Computed values

At the PBE0-D3(BJ) level, the gas-phase reaction NH2CH2CH2NH2 → 2 CH2NH2 (remark: not checked against measurements) shows a molar reaction enthalpy at 298 K of 298.2 kJ/mol and an entropy of reaction at 298 K and 1 bar of 183 J/(mol K).
At the RPBE//PBE0-D3(BJ) level, the gas-phase reaction Ta(CH3O)5 → TaO(CH3O)4 + CH3 (remark: not checked against measurements) shows a molar reaction enthalpy at 298 K of 306.5 kJ/mol.
According to CCSD(T)//PBE0-D3(BJ), the gas-phase reaction IrF5 + H2 → IrHF4 + HF (remark: not checked against measurements; spin-orbit coupling is treated only roughly; a ground state's spin is unsure) has an enthalpy change of the reaction at 298 K of -179.6 kJ/mol.
According to r²SCAN-D4//ωB97X-D3(BJ), the gas-phase ligand exchange HfCl4 + Si2H6 → HfHCl3 + SiH3SiH2Cl (remark: not checked against measurements) has a ΔH of reaction at 298 K of 119.2 kJ/mol.
At the r²SCAN+rVV10//PBE0-D3(BJ) level, the gas-phase reaction Si(CH3)3(N(CH3)2) → Si(CH3)3(NCH3) + CH3 shows a molar reaction enthalpy at 298 K of 315.6 kJ/mol.
According to ωB97M(2)//PBE0-D3(BJ), the gas-phase reaction NO → N + O (remark: not checked against measurements) has a molar reaction enthalpy at 298 K of 625.5 kJ/mol.
At the optB88-vdW//PBE0-D3(BJ) level, the gas-phase reaction Si(CH3)3(OC(CF3)(CHC(CF3)(O))) → Si(CH3)(OC(CF3)(CHC(CF3)(O))) + C2H6 (remark: not checked against measurements; a ground state's spin is unsure) shows a molar reaction enthalpy at 298 K of 159.8 kJ/mol.
At the ωB97M-V//PBE0-D3(BJ) level, the gas-phase reaction Ni(tmeda)Cl2 → Ni(tmeda)Cl + Cl (tmeda: tetramethylethylenediamine) (remark: not checked against measurements) shows a molar reaction enthalpy at 298 K of 360.5 kJ/mol.
At the PBE0-D3(BJ)//ωB97X-D3(BJ) level, the oxidative addition RuCl4(g) + H2(g) → RuH2Cl4(g) (remark: the same calculation in ωB97M-V missed its lab check on transition metals' reaction enthalpies; a ground state's spin is unsure; a structure keeps a stray imaginary mode; spin-contaminated; a species has a lower, rearranged form; the bond is only partly broken in the product) shows a ΔH of reaction at 298 K of 77.1 kJ/mol.
At the CCSD(T)//PBE0-D3(BJ) level, the gas-phase reaction Mg(OiPr)2 + NH3 → Mg(NH2)(OiPr) + iPrOH (remark: not checked against measurements) shows an enthalpy change of the reaction at 298 K of 62.6 kJ/mol.
At the PW6B95-D3(BJ)//ωB97X-D3(BJ) level, the gas-phase silylation reaction HfCl4 + SiHCl3 → Hf(SiCl3)Cl3 + HCl (remark: not checked against measurements) shows a ΔH of reaction at 298 K of 185.3 kJ/mol.
According to CCSD(T)//PBE0-D3(BJ), the gas-phase reaction WOF4 → WF4 + O (remark: not checked against measurements) has a molar reaction enthalpy at 298 K of 689.7 kJ/mol.
According to ωB97M-V//PBE0-D3(BJ), the gas-phase reaction Ir(dmap)3 + H2O → Ir(OH)(dmap)2 + Hdmap (dmap: 1-dimethylamino-2-propoxo) (remark: not checked against measurements) has an enthalpy change of the reaction at 298 K of 64.0 kJ/mol, a G(products) − G(reactants) at 298 K and 1 bar of 37 kJ/mol, a G(products) − G(reactants) at 500 K and 1 bar of 20 kJ/mol and a G(products) − G(reactants) at 700 K and 1 bar of 4 kJ/mol.
According to r²SCAN+rVV10//PBE0-D3(BJ), the gas-phase reaction N2H4 → 2 NH2 (remark: not checked against measurements) has a molar reaction enthalpy at 298 K of 248.3 kJ/mol.
According to ωB97M-V//ωB97X-D3(BJ), the gas-phase formation of TaHCl4 and SiHCl3 from TaCl5 and SiH2Cl2 via ligand exchange (remark: not checked against measurements) has a ΔH of reaction at 298 K of 21.5 kJ/mol, a molar Gibbs energy change on reaction at 100 °C and a pressure of 1 bar of 17.7 kJ/mol, a molar Gibbs energy change on reaction at 200 °C and a pressure of 1 bar of 16.4 kJ/mol, a molar Gibbs energy change on reaction at 300 °C and a pressure of 1 bar of 15.1 kJ/mol and a molar Gibbs energy change on reaction at 400 °C and a pressure of 1 bar of 13.8 kJ/mol.
According to r²SCAN-D4//ωB97X-D3(BJ), the gas-phase ligand exchange Rh(Me-amd)(CO)2 + AlH3 → RhH(CO)2 + AlH2(Me-amd) (Me-amd: N,N'-dimethylacetamidinate) (remark: not checked against measurements) has a ΔH of reaction at 298 K of -54.9 kJ/mol.